DFT results

At the PBEsol level, InAl3C3 (P-6m2) shows a N(E) within ~0.4 eV of EF of 0.258 states/eV per atom. At the Stillinger-Weber (force field) level, Zn2Cd2Se2STe (Pmm2) shows a bulk modulus K of 63 GPa. At the PBEsol level, the (010) surface of CsRb (P21/m) (16.8 Å film) (remark: doubtful: the k-mesh, or the interpolation on it, may be too coarse) shows a N(E) within ~0.2 eV of EF of 0.972 states/eV per atom. According to rigid-ion Morse (force field), Sc2O3 (11-20) (R3m) (6.8 Å thick film) has a surface energy per unit area of 1.4 J m-2. According to HSE06@PBE, a free-standing 2D crystal of H3OF (Pnma) (1L) has an E_vac − E_VBM of 10.6 eV. At the AM05 level, ordered TaAs0.5P0.5 (11-20) (P-6m2) (10.0 Å thick film) shows a WF of 4.0 eV. At the r²SCAN level, the neutral Ti self-interstitial (Ti_i) in ordered Zr0.25Ti0.75O2 (C222) (calculated in a cell of 36 atoms) shows a calculated maximum bandgap in the neighbourhood of the Fermi energy of 2.743 eV and a calculated energy separation between the highest filled and lowest empty states of 0.081 eV. According to PBE, Y2GaSc9N12 (C2/m) has a volume per atom of 12 Å³/atom. At the PET-OMat-S (machine-learned potential) level, Ru2N (11-20) (R-3m) (5.4 Å thick film) shows a surface energy per unit area of 0.9 J m-2. At the PBEsol level, SnSeS (Imma) shows a volume per atom of 25 Å³/atom. At the PBE level, fluorite CdF2 (111) (Fm-3m) (12.7 Å thick film) shows a mean distance to the closest neighbouring atom of 2.379 angstrom, a film thickness t from the outermost nuclear positions of 11.16 angstrom and a shortest interatomic distance of 2.378 angstrom. At the PBEsol level, a Sb-for-Ge substitution (SbGe) (site 2 of 3) in ordered Ge1.5Si1.5N4 (Pm) (1/6 substitution) shows a calculated maximum bandgap in the neighbourhood of the Fermi energy of 1.810 eV and a calculated energy separation between the highest filled and lowest empty states of 0.000 eV. At the PBEsol level, CoAuSi2 (100) (Pmn2_1) (5.2 Å thick film) shows a surface energy per unit area of 1.6 J m-2. At the PW91 level, ordered Ta0.5Nb0.5C (110) (P4/mmm) (4.4 Å thick film) shows a WF of 3.5 eV. According to MACE-MPA-0 (machine-learned potential), neutral He at an interstitial site (He_i) in ordered In0.75Ga0.25P (P-43m) (pure-element reservoirs, 32-atom supercell) has a defect formation energy of 0.5 eV. At the r²SCAN level, a neutral Ga vacancy (4-fold site) in inverse spinel MgGa2O4 (Imma) (28-atom cell) shows an average outward displacement of the defect's nearest neighbors of 0.205 angstrom and a displacement d_max of the most displaced host atom of 0.214 angstrom. At the PBE level, ScAlO3 (R3c) shows a cell parameter a of 5.106 angstrom, a c of 13.34 angstrom, a density of 3.969 g cm⁻³, a mean distance to the closest neighbouring atom of 1.927 angstrom and a shortest interatomic distance of 1.891 angstrom. When ScAlO3 (perovskite, Pnma) is measured, the density is 4.28 g/cm³. At the B3LYP level, GaAl2PAs2 (P3m1) shows a calculated maximum bandgap in the neighbourhood of the Fermi energy of 2.640 eV and a calculated energy separation between the highest filled and lowest empty states of 2.640 eV. At the SevenNet-l3i5 (machine-learned potential) level, TiTaAl4 (Amm2) (remark: without LO-TO splitting) shows an ω_max(Γ) of 350 cm-1. According to r²SCAN, a (100)-oriented slab of LaScTe (roughly 9 angstroms thick, using the ordered phase's crystallographic axes, outermost scandium atoms replaced by tantalum) has a calculated Eg of 0.0 eV. According to HSE06@PBE, the (11-20) surface of PbCdSSe (P3m1) (8.1 Å film) has a calculated min. direct gap of 2.125 eV. At the PBE level, Zr2N (100) (P4_2/mnm) (5.4 Å thick film) shows a N(E) within ~0.2 eV of EF of 1.289 states/eV per atom. According to PBE, HfWNi4 (100) (C2/m) (7.8 Å thick film) has a N(E) within ~0.2 eV of EF of 0.912 states/eV per atom. At the SevenNet-0 (machine-learned potential) level, TiWN (P3m1) shows a stiffness matrix element C44 of 96.67 GPa. According to LDA, Sb2S3 (C2/m) (remark: doubtful: it includes the strain energy of another functional's geometry) has a formation energy of -0.3 eV/atom. As measured, Sb2S3 (amorphous) has a formation enthalpy of -35.2 kcal/mol, or -0.305 eV/atom (298 K, orange form). At the PBE+D3(BJ) level, ordered GeSe1.5S0.5 (Cm) shows a me* of 0.47 m₀. According to HSEsol, 2H-InAs (11-20) (8.6 Å thick film) has an electron affinity χ of 3.9 eV. In experiments on InAs (phase not stated), the electron affinity is 4.9 eV (vacuum-cleaved surface). At the GFN1-xTB (tight binding) level, a neutral Si-on-C antisite in Si2CGe (P63mc) (32-atom cell) shows a N(E) within ~0.4 eV of EF of 0.094 states/eV per atom. According to r²SCAN, Sb substituting for Si in Zn2SiO4 (I-42d) (1 in 4) (remark: doubtful: it includes the strain energy of another functional's geometry) has a ΔE_sub of 6.5 eV. According to PBEsol, Si3CGe2 (Imm2) has a volume per atom of 17 Å³/atom. At the LAK level, Bi2S2BrCl (Pmn2_1) (remark: doubtful: it includes the strain energy of another functional's geometry) shows a ΔE_mix vs. Pnma BiSBr and Pnma BiSCl of 2.584 meV/atom. At the WC level, ordered Ta0.5Nb0.5N (10-10) (P-3m1) (5.0 Å thick film) shows a N(E) within ~0.2 eV of EF of 0.623 states/eV per atom.